DFT results

compound & symmetry & method & E_form [eV per atom] \\
\hline
TaMoCN & P-6 & PBEsol & -0.54 \\